Calculations on Ce-site Sc in fluorite CeO₂ with HSE06 (remark: less sure for a partly filled d or f shell; r2SCAN misplaces the host's 4f levels; the host's gap may be too narrow; not checked against measurements) yield a double donor level (+2/+1) above Ev of 1.07 eV, a double donor level (+2/+1) below Ec of 2.55 eV, a transition level (+1/−1) above Ev of 1.53 eV and a transition level (+1/−1) below Ec of 2.09 eV. With r²SCAN with HSE06 band edges, we obtain for Ru on Si's site in 3C-SiC (F-43m) (remark: less sure for a partly filled d or f shell) a double donor level (+2/+1) above Ev of 0.36 eV, a double donor level (+2/+1) below Ec of 1.87 eV, a donor level (+1/0) above Ev of 1.03 eV and a donor level (+1/0) below Ec of 1.20 eV. With r2SCAN, we obtain for a Sb-vacancy complex in diamond cubic Si (total magnetic moment 1 μB for q = 0 and 0 μB for q = -1, metastable configuration at q = 0) (remark: the spin is unsure; may be a broken-symmetry spin state; it has rearranged away from the named sites; this method missed its lab check) an acceptor level (0/−1) above Ev of 0.52 eV and an acceptor level (0/−1) below Ec of 0.25 eV. Calculations on a single C atom adsorbed on a suspended 2H-MoS₂ monolayer with r²SCAN+rVV10 with spin–orbit coupling (remark: the same atoms are lower as another defect; such values missed their lab check) yield an acceptor level (0/−1) above Ev of 1.96 eV, an acceptor level (0/−1) below Ec of -0.23 eV and a (0/-1) transition level referenced to vacuum of -4.16 eV.